crystal  symmetry  case  functional  remark  result
non-crystalline In–Ga–Zn oxide with [In]:[Ga]:[Zn] = 2:3:1  -  O atom (bonded to 1 In, 1 Ga and 1 Zn; 2.88 Å from the defect) at an O vacancy holding two H (charge +2; as one H on metal and a hydroxyl; the missing O was bonded to 1 In and 2 Ga; nearest metals Ga at 1.9 Å, In at 2.1 Å, Ga at 2.5 Å, In at 3.1 Å and Ga at 3.5 Å)  DFT-r2SCAN  not checked against measurements; a learned potential made the glass; without the cell's charged background, about 0.2 eV higher per unit of positive charge; with the core hole its sign may differ  initial-state chemical shift of the O 1s binding energy from its mean in the defect-free film -0.33 eV; O 1s binding energy shift in the initial-state approximation, relative to the same atom without the defect 0.11 eV
amorphous Si3N4 with surface NH2 (4.3 nm⁻²) and NH (4.3 nm⁻²)  -  band of the wag of NH2 bonded to Si (the higher in wavenumber of 2 such; one mode per cell) at the reacting site after the step N-H* + SiMe3(NMe2) → N-SiMe3* + HNMe2, 1.2 nm² cell  DFT-PBEsol  not checked against measurements; one small patch, and a learned potential made the glass; the product may have lower forms  IIR per cell (E ⊥ surface) 11 km/mol
clean Ag(111) single-crystal surface  -  ordered monolayer of the carboxylic acid C7H5F9O2 (R-COOH → RCOO* + ½ H2, R = 1H,1H,2H,2H-perfluorohexyl), 2.32 molecules per nm², 1 per cell  rev-vdW-DF2  this kind of calculation missed its lab check  d_SAM (top uncoated-surface atom to top adsorbate atom, excl. H) 6.8 Å
hydroxylated α-cristobalite SiO2(101) (single silanols, 4.9 OH/nm²)  -  reaction O-H* + Al(NMe2)3 → O-Al(NMe2)2* + HNMe2 (first ligand exchange), 1.63 nm² cell  HSE06-D3(BJ)//r2SCAN+rVV10  -  calculated thin-slab band gap including surface states before the reaction 7.75 eV; slab HOMO energy vs. vacuum before reaction -9.20 eV; E_LUMO of the slab vs. vacuum (before the step) -1.44 eV; calculated thin-slab band gap including surface states after the reaction and removal of any gaseous product 4.92 eV; highest occupied level of the slab relative to the vacuum level after the reaction and removal of any gaseous product -5.90 eV; lowest unoccupied eigenvalue of the final-state slab (E_vac = 0, any gas-phase product removed) -0.97 eV
C (carbon)  Fd-3m, #227  vacancy adjacent to a substitutional nitrogen dopant, net spin 0 μB at charge +1 and 1 μB at charge 0  HISS  may be a broken-symmetry spin state; this method missed its lab check  trap level Et − Ev (1+/0) 0.76 eV; trap depth Ec − Et (1+/0) 5.26 eV
the reaction Al(C2H5)2* + CuI* → Al(C2H5)2I* + Cu* on Al/Cu-terminated η2-CuAl(001) (axes b < c < a)  -  -  harmonic transition-state theory on RPBE//rev-vdW-DF2  -  base-10 logarithm of the per-site forward rate constant in s⁻¹ at 200 °C and unit coverages 3.6; base-10 logarithm of the per-site forward rate constant in s⁻¹ at 300 °C and unit coverages 5.2; base-10 logarithm of the per-site forward rate constant in s⁻¹ at 400 °C and unit coverages 6.3; log10 of the reverse rate constant in s⁻¹ at 300 °C, per site at unit coverages 8.3
Hf–N bond cleavage in Hf(OH)3-NHHf(OH)3 (a cluster model of the oxidized hafnium nitride surface) by F⁻ in aqueous solution  -  3 further explicit waters, etchant at 1 mol/L, a path on which the metal first binds the new group  ωB97M-V/SMD//B3LYP-D4  this method missed its lab check; includes the metal's uptake of water; the metal may hold too few waters; forms with a further bridge, which can be much lower, were left out  TS2 electronic energy (Hf-N bond breaks, vs. free reactants) -220.1 kJ/mol
MgZn3Se4  P-43m  Sb on Se's site, an ordered alloy  DD-RSH-CAM  -  dNN(Sb–Se) at q = +4 2.61 Å; Sb off-site displacement, q = +4 1.58 Å; dNN(Sb–Se) at q = +3 2.66 Å; Sb off-site displacement, q = +3 1.18 Å; dNN(Sb–Zn) at q = +1 2.60 Å; Sb off-site displacement, q = +1 0.66 Å
freestanding (101)-oriented tetragonal ZrO2 (P42/nmc) thin film with a thickness of 6 cation layers  -  indexed on a 3.6 × 3.6 × 5.2 Å cell, bare, doped with 1 Ba for Zr and 1 O vacancy per 45 Å² cell, dopants in the middle layers  LDA on r2SCAN+rVV10 geometries  not checked against measurements; includes the doped film's leaving its phase  E_sol per Ba (rocksalt BaO → monoclinic ZrO2) 0.687 eV per Ba; magnitude of the change in the vacuum-level step ΔE_vac due to doping 0.41 eV
otherwise hydrogen-covered GaN(0001) surface  -  reaction NH3(g) + CH3* → NH2* + CH4(g) (exchange with a surface group; the molecule's H atom bonds to the surface group's C atom, and the rest of the molecule stays on the surface) at a surface Al atom next to Ga, H on three top atoms in four, a neighbouring Ga bears H, 1.05 nm² cell  transition-state theory on rev-vdW-DF2//r2SCAN+rVV10  not checked against measurements  log10 of the number of barrier crossings per second per free site from the gas at 1 Torr, 700 °C 4.9; log10 of the number of barrier crossings per second per free site from the gas at 1 Torr, 900 °C 4.5; log10 of the number of barrier crossings per second per free site from the gas at 1 Torr, 1100 °C 4.2; log10 of the surface reaction rate constant in s⁻¹, starting from the adsorbed state, at 700 °C 7.4; log10 of the surface reaction rate constant in s⁻¹, starting from the adsorbed state, at 900 °C 8.4; log10 of the surface reaction rate constant in s⁻¹, starting from the adsorbed state, at 1100 °C 9.1
Co (cobalt metal)  P63/mmc, #194  [1-210] step (for a miscut toward (10-10)) on the (10-11) surface, unreconstructed, terrace ending in a close pair of planes, one layer high, from the vicinal (40-43) surface with terraces 17.0 Å wide, second lowest-energy edge termination in PBEsol, whose least coordinated atom is Co with 6 neighbours  RPBE on rescaled PBEsol geometries  the same calculation in r2SCAN+rVV10 missed its lab check; depends on the convention for the terraces' area, here their perpendicular projection  ledge formation energy per edge repeat unit 385 meV; step line energy 153.2 meV/Å
bare (001) surface of monoclinic HfO2  -  surface Hf atom (bonded to 6 O; 0.8 Å below the adsorbate-free surface's top heavy atom) beside intact adsorbed iPrOH, coverage 0.95 per nm²  r2SCAN on r2SCAN+rVV10 geometries  the surface is metastable, as it has a lower form; at best metastable, as a reacted form is lower; a bond of the surface opens  ground-state QTAIM charge of Hf 2.64 e; Hf Bader charge (core-hole state, incl. hole charge) 2.78 e